First-principles data

[DFT-LDA] monoclinic As7Ga4In4P (#6) (remark: doubtful: it includes the strain energy of another functional's geometry): energy relative to the composition-weighted average of InGaAs2 and InGaP2 in their Amm2 forms = 3.668 meV atom⁻¹